Calculated properties

| formula | space group | method | me* [m_0] |
|---|---|---|---|
| Cs2Na2ThO4 | C2/m | r2SCAN meta-GGA | 0.53 |